Computed values

With MACE-MPA-0 (machine-learned potential), we obtain for In5AlAs2Sb4 (P3m1) a C44 of 16.02 GPa, an isotropic Poisson ratio (VRH) of 0.316, a H_V (empirical estimate) of 2.824 GPa, a v_L (polycrystal) of 3.654 km s⁻¹, a transverse acoustic velocity v_T in polycrystalline form of 1.895 km s⁻¹ and an elastic Debye temperature θ_D of 197.1 K.
With MACE-MPA-0 (machine-learned potential), we obtain for MgHfZn (P4/nmm) (remark: doubtful: it relaxed to a cell whose proportions differ from the given one's by over 8%) a C44 of 51.87 GPa, an isotropic Poisson ratio (VRH) of 0.279, a v_L (polycrystal) of 3.906 km s⁻¹, a transverse acoustic velocity v_T in polycrystalline form of 2.164 km s⁻¹ and an elastic Debye temperature θ_D of 266.8 K.
Calculations on AgIn4AlTe8 (P-42m) with PET-OMAD-S (machine-learned potential) yield a C44 of 21.45 GPa, an isotropic Poisson ratio (VRH) of 0.265, a v_L (polycrystal) of 2.842 km s⁻¹, a transverse acoustic velocity v_T in polycrystalline form of 1.608 km s⁻¹ and an elastic Debye temperature θ_D of 165.3 K.
Calculations on CdGa2SnAs4 (I-42m) with DFT-PBEsol yield a C44 of 40.88 GPa, an isotropic Poisson ratio (VRH) of 0.281, a v_L (polycrystal) of 4.311 km s⁻¹, a transverse acoustic velocity v_T in polycrystalline form of 2.379 km s⁻¹ and an elastic Debye temperature θ_D of 269.2 K.